{"formula": "an isolated pair of neutral Sr and Pt atoms", "case": "lowest electronic state found, head-on collision, by centre-of-mass energy", "xc": "scalar-relativistic Hartree-Fock", "remark": "not checked against measurements", "distance of closest approach (at 300 eV) [Å]": 0.955, "distance of closest approach (at 1000 eV) [Å]": 0.713, "distance of closest approach (at 3000 eV) [Å]": 0.521}
{"formula": "an isolated pair of neutral He and Ti atoms", "case": "lowest electronic state found, head-on collision, by centre-of-mass energy", "xc": "scalar-relativistic PBE0", "remark": "not checked against measurements", "distance of closest approach (at 1000 eV) [Å]": 0.210, "distance of closest approach (at 3000 eV) [Å]": 0.1082}
{"formula": "Cu + Pd system (two neutral atoms in free space)", "case": "lowest-lying state found, central collision (b = 0), energy in the centre-of-mass frame", "xc": "scalar-relativistic PBE0", "remark": "not checked against measurements", "distance of closest approach (at 1000 eV) [Å]": 0.610, "distance of closest approach (at 3000 eV) [Å]": 0.4401}
{"formula": "F + K system (two neutral atoms in free space)", "case": "lowest-lying state found, central collision (b = 0), energy in the centre-of-mass frame", "xc": "scalar-relativistic MP2", "remark": "not checked against measurements", "distance of closest approach (at 1 eV) [Å]": 1.475, "distance of closest approach (at 3 eV) [Å]": 1.411, "distance of closest approach (at 10 eV) [Å]": 1.252, "distance of closest approach (at 30 eV) [Å]": 1.012, "distance of closest approach (at 100 eV) [Å]": 0.767, "distance of closest approach (at 300 eV) [Å]": 0.575}
{"formula": "He + Sc system (two neutral atoms in free space)", "case": "lowest-lying state found, central collision (b = 0), energy in the centre-of-mass frame", "xc": "scalar-relativistic PBE0", "remark": "not checked against measurements", "distance of closest approach (at 1000 eV) [Å]": 0.2063, "distance of closest approach (at 3000 eV) [Å]": 0.1055}
{"formula": "Cd + Sn system (two neutral atoms in free space)", "case": "lowest-lying state found, central collision (b = 0), energy in the centre-of-mass frame", "xc": "scalar-relativistic Hartree-Fock", "remark": "not checked against measurements", "distance of closest approach (at 1000 eV) [Å]": 0.723, "distance of closest approach (at 3000 eV) [Å]": 0.522}
{"formula": "Be + Cd system (two neutral atoms in free space)", "case": "lowest-lying state found, central collision (b = 0), energy in the centre-of-mass frame", "xc": "scalar-relativistic CCSD(T)", "remark": "not checked against measurements; less sure, as one determinant describes the pair poorly", "distance of closest approach (at 1 eV) [Å]": 2.089, "distance of closest approach (at 100 eV) [Å]": 0.792}
{"formula": "Ne + Lu system (two neutral atoms in free space)", "case": "lowest-lying state found, central collision (b = 0), energy in the centre-of-mass frame", "xc": "scalar-relativistic LDA", "remark": "not checked against measurements", "distance of closest approach (at 1 eV) [Å]": 1.963, "distance of closest approach (at 3 eV) [Å]": 1.707, "distance of closest approach (at 10 eV) [Å]": 1.448, "distance of closest approach (at 30 eV) [Å]": 1.205, "distance of closest approach (at 100 eV) [Å]": 0.929, "distance of closest approach (at 300 eV) [Å]": 0.709}
{"formula": "Br + Pb system (two neutral atoms in free space)", "case": "lowest-lying state found, central collision (b = 0), energy in the centre-of-mass frame", "xc": "scalar-relativistic MP2", "remark": "not checked against measurements", "distance of closest approach (at 300 eV) [Å]": 0.965, "distance of closest approach (at 1000 eV) [Å]": 0.715, "distance of closest approach (at 3000 eV) [Å]": 0.520}
{"formula": "an isolated pair of neutral Be and Tc atoms", "case": "lowest electronic state found, head-on collision, by centre-of-mass energy", "xc": "scalar-relativistic r²SCAN", "remark": "not checked against measurements", "distance of closest approach (at 300 eV) [Å]": 0.543, "distance of closest approach (at 1000 eV) [Å]": 0.3539, "distance of closest approach (at 3000 eV) [Å]": 0.2133}
{"formula": "S + Ge system (two neutral atoms in free space)", "case": "lowest-lying state found, central collision (b = 0), energy in the centre-of-mass frame", "xc": "scalar-relativistic CCSD(T)", "remark": "not checked against measurements", "distance of closest approach (at 1 eV) [Å]": 1.542, "distance of closest approach (at 3 eV) [Å]": 1.497, "distance of closest approach (at 10 eV) [Å]": 1.385, "distance of closest approach (at 30 eV) [Å]": 1.207, "distance of closest approach (at 100 eV) [Å]": 0.943, "distance of closest approach (at 300 eV) [Å]": 0.710}
{"formula": "an isolated pair of neutral Ca and Cr atoms", "case": "lowest electronic state found, head-on collision, by centre-of-mass energy", "xc": "scalar-relativistic Hartree-Fock", "remark": "not checked against measurements", "distance of closest approach (at 1 eV) [Å]": 2.561, "distance of closest approach (at 3 eV) [Å]": 2.109, "distance of closest approach (at 10 eV) [Å]": 1.620, "distance of closest approach (at 30 eV) [Å]": 1.265, "distance of closest approach (at 100 eV) [Å]": 0.940, "distance of closest approach (at 300 eV) [Å]": 0.703}
{"formula": "Ga + Pb system (two neutral atoms in free space)", "case": "lowest-lying state found, central collision (b = 0), energy in the centre-of-mass frame", "xc": "scalar-relativistic CCSD(T)", "remark": "not checked against measurements; lacks spin-orbit coupling, which matters here", "distance of closest approach (at 1 eV) [Å]": 2.022, "distance of closest approach (at 3 eV) [Å]": 1.893, "distance of closest approach (at 10 eV) [Å]": 1.671, "distance of closest approach (at 30 eV) [Å]": 1.432, "distance of closest approach (at 100 eV) [Å]": 1.164}
{"formula": "Cr + La system (two neutral atoms in free space)", "case": "lowest-lying state found, central collision (b = 0), energy in the centre-of-mass frame", "xc": "scalar-relativistic CCSD(T)", "remark": "not checked against measurements; less sure, as one determinant describes the pair poorly", "distance of closest approach (at 3 eV) [Å]": 1.735, "distance of closest approach (at 10 eV) [Å]": 1.552}
{"formula": "Ni + Cu system (two neutral atoms in free space)", "case": "lowest-lying state found, central collision (b = 0), energy in the centre-of-mass frame", "xc": "scalar-relativistic Hartree-Fock", "remark": "not checked against measurements", "distance of closest approach (at 3000 eV) [Å]": 0.3802}
{"formula": "O + Au system (two neutral atoms in free space)", "case": "lowest-lying state found, central collision (b = 0), energy in the centre-of-mass frame", "xc": "scalar-relativistic ωB97M-V", "remark": "not checked against measurements", "distance of closest approach (at 1000 eV) [Å]": 0.494, "distance of closest approach (at 3000 eV) [Å]": 0.3338}
{"formula": "Li + Bi system (two neutral atoms in free space)", "case": "lowest-lying state found, central collision (b = 0), energy in the centre-of-mass frame", "xc": "scalar-relativistic CCSD(T)", "remark": "not checked against measurements", "distance of closest approach (at 300 eV) [Å]": 0.573, "distance of closest approach (at 1000 eV) [Å]": 0.3696, "distance of closest approach (at 3000 eV) [Å]": 0.2299}
{"formula": "S + Hg system (two neutral atoms in free space)", "case": "lowest-lying state found, central collision (b = 0), energy in the centre-of-mass frame", "xc": "scalar-relativistic CCSD(T)", "remark": "not checked against measurements; less sure, as one determinant describes the pair poorly", "distance of closest approach (at 1000 eV) [Å]": 0.605}
{"formula": "Ti + Au system (two neutral atoms in free space)", "case": "lowest-lying state found, central collision (b = 0), energy in the centre-of-mass frame", "xc": "scalar-relativistic PBE0", "remark": "not checked against measurements", "distance of closest approach (at 1000 eV) [Å]": 0.641, "distance of closest approach (at 3000 eV) [Å]": 0.4568}
{"formula": "P + Tl system (two neutral atoms in free space)", "case": "lowest-lying state found, central collision (b = 0), energy in the centre-of-mass frame", "xc": "scalar-relativistic LDA", "remark": "not checked against measurements", "distance of closest approach (at 300 eV) [Å]": 0.836, "distance of closest approach (at 1000 eV) [Å]": 0.597, "distance of closest approach (at 3000 eV) [Å]": 0.4171}
{"formula": "K + Mo system (two neutral atoms in free space)", "case": "lowest-lying state found, central collision (b = 0), energy in the centre-of-mass frame", "xc": "scalar-relativistic Hartree-Fock", "remark": "not checked against measurements", "distance of closest approach (at 1000 eV) [Å]": 0.566, "distance of closest approach (at 3000 eV) [Å]": 0.3866}
{"formula": "Mo + Hg system (two neutral atoms in free space)", "case": "lowest-lying state found, central collision (b = 0), energy in the centre-of-mass frame", "xc": "scalar-relativistic r²SCAN", "remark": "not checked against measurements", "distance of closest approach (at 1 eV) [Å]": 2.303, "distance of closest approach (at 3 eV) [Å]": 2.105, "distance of closest approach (at 10 eV) [Å]": 1.831, "distance of closest approach (at 30 eV) [Å]": 1.544, "distance of closest approach (at 100 eV) [Å]": 1.233, "distance of closest approach (at 300 eV) [Å]": 0.980}
{"formula": "Be + Ru system (two neutral atoms in free space)", "case": "lowest-lying state found, central collision (b = 0), energy in the centre-of-mass frame", "xc": "scalar-relativistic LDA", "remark": "not checked against measurements", "distance of closest approach (at 1000 eV) [Å]": 0.354, "distance of closest approach (at 3000 eV) [Å]": 0.2154}
{"formula": "an isolated pair of neutral N and Sr atoms", "case": "lowest electronic state found, head-on collision, by centre-of-mass energy", "xc": "scalar-relativistic CCSD(T)", "remark": "not checked against measurements", "distance of closest approach (at 1 eV) [Å]": 1.629, "distance of closest approach (at 3 eV) [Å]": 1.500, "distance of closest approach (at 10 eV) [Å]": 1.285, "distance of closest approach (at 100 eV) [Å]": 0.838, "distance of closest approach (at 300 eV) [Å]": 0.625, "distance of closest approach (at 1000 eV) [Å]": 0.4113}